Computed values

When a single Ni adatom on clean AlN(10-10) is calculated with transition-state theory on PBEsol with r2SCAN+rVV10's prefactor (remark: the same calculation in r2SCAN+rVV10 missed its lab check on barriers; functionals disagree on its spin), the hop frequency per pathway in the second easiest direction at 25 °C is 9.3e-14 s⁻¹, the hop frequency per pathway in the second easiest direction at 100 °C is 1.6e-08 s⁻¹, the hop frequency per pathway in the second easiest direction at 250 °C is 0.014 s⁻¹ and the hop frequency per pathway in the second easiest direction at 400 °C is 29 s⁻¹.

When a single Mo adatom on clean NiSi(010) (Pnma setting with b as the shortest axis) is calculated with transition-state theory on rev-vdW-DF2 with r2SCAN+rVV10's prefactor (remark: the same calculation in r2SCAN+rVV10 missed its lab check on barriers; probably depends on the cell's size; the thin slab distorts; the surface is metastable, as it has a lower form), the hop frequency per pathway in the second easiest direction at 25 °C is 3.2e-38 s⁻¹, the hop frequency per pathway in the second easiest direction at 100 °C is 5e-28 s⁻¹, the hop frequency per pathway in the second easiest direction at 250 °C is 2e-16 s⁻¹ and the hop frequency per pathway in the second easiest direction at 400 °C is 5.6e-10 s⁻¹.

We ran transition-state theory on RPBE with r2SCAN+rVV10's prefactor on Ir_1 on Cu(110) (remark: the same calculation in r2SCAN+rVV10 missed its lab check on barriers; the adatom is metastable, as it's lower once it enters or rearranges the surface) and found that its hop frequency per pathway in the second easiest direction at 25 °C is 2.2e-25 s⁻¹, its hop frequency per pathway in the second easiest direction at 100 °C is 6.7e-18 s⁻¹, its hop frequency per pathway in the second easiest direction at 250 °C is 2.3e-09 s⁻¹ and its hop frequency per pathway in the second easiest direction at 400 °C is 0.00012 s⁻¹.

We ran transition-state theory on PBEsol with r2SCAN+rVV10's prefactor on a single Mo adatom on clean GaN(10-10) (remark: the same calculation in r2SCAN+rVV10 missed its lab check on barriers; the adatom is metastable, as it's lower once it enters or rearranges the surface; assumes that the spin changes freely along the path) and found that its hop frequency per pathway in the second easiest direction at 25 °C is 2.6e-27 s⁻¹, its hop frequency per pathway in the second easiest direction at 100 °C is 3e-19 s⁻¹, its hop frequency per pathway in the second easiest direction at 250 °C is 4.7e-10 s⁻¹ and its hop frequency per pathway in the second easiest direction at 400 °C is 5.8e-05 s⁻¹.

We ran transition-state theory on RPBE with r2SCAN+rVV10's prefactor on an isolated Rh adatom on O-covered Mo(110) (0.5 ML O in threefold hollows, 2×1 structure) (remark: the same calculation in r2SCAN+rVV10 missed its lab check on barriers; the adatom is metastable, as it's lower once it enters or rearranges the surface; the prefactor is assumed, and may be tenfold off) and found that its hop frequency per pathway in the second easiest direction at 25 °C is 5.9e-10 s⁻¹, its hop frequency per pathway in the second easiest direction at 100 °C is 1.3e-05 s⁻¹, its hop frequency per pathway in the second easiest direction at 250 °C is 1.2 s⁻¹ and its hop frequency per pathway in the second easiest direction at 400 °C is 690 s⁻¹.